Ac-Ga compound AcGa$_2$ (P6/mmm, No. 191)
functional: r²SCAN+rVV10
formation energy per atom: -0.77 eV atom⁻¹

Ca$_3$CdO$_{12}$Te$_4$ (P$\bar{1}$, No. 2)
functional: r2SCAN
formation energy per atom: -1.88 eV atom⁻¹

HfAu2Zn (Fm-3m)
functional: r2SCAN
formation energy per atom: -0.46 eV atom⁻¹

Ge$_2$LaNaO$_6$ (Pmn2$_1$, No. 31)
functional: r2SCAN
formation energy per atom: -2.32 eV atom⁻¹

NbGeSb (P4/nmm)
functional: PBEsol
formation energy per atom: -0.41 eV atom⁻¹

Li$_2$O$_6$TeTi (Pnn2, No. 34)
functional: HSE06
formation energy per atom: -2.06 eV atom⁻¹

sodium ruthenium phosphide NaRuP (P4/nmm, No. 129)
functional: r²SCAN+rVV10
formation energy per atom: -0.66 eV atom⁻¹

CsPS$_2$Se$_2$Sr (Pnma, No. 62)
functional: r²SCAN+rVV10
formation energy per atom: -1.32 eV atom⁻¹

wolframite InO$_4$Ta
functional: r²SCAN+rVV10
formation energy per atom: -2.68 eV atom⁻¹

ClSbTe (P3m1, No. 156)
functional: r²SCAN+rVV10
formation energy per atom: -0.56 eV atom⁻¹

Ag2ZnCl6 (C2)
functional: r²SCAN+rVV10
formation energy per atom: -0.83 eV atom⁻¹

alpha-AuSe (C2/m, No. 12)
functional: r²SCAN+rVV10
formation energy per atom: -0.09 eV atom⁻¹
experiment: AuSe (β, C2/m): formation enthalpy -3.9 kJ/mol (298 K)

strontium thorium gold arsenide Sr$_3$ThAuAs$_3$ (Pm$\bar{3}$m, No. 221)
functional: r2SCAN
formation energy per atom: -1.31 eV atom⁻¹

MgN$_3$OTi$_3$ (P4/mmm, No. 123)
functional: r2SCAN
formation energy per atom: -2.14 eV atom⁻¹

BrN$_3$Rb$_2$ (Pmc2$_1$, No. 26)
functional: r2SCAN
formation energy per atom: -0.76 eV atom⁻¹

mercury fluoride HgF (I4/mmm, No. 139)
functional: rev-vdW-DF2
formation energy per atom: -1.24 eV atom⁻¹
experiment: formation enthalpy -485.34 kJ/mol for Hg2F2 (298 K)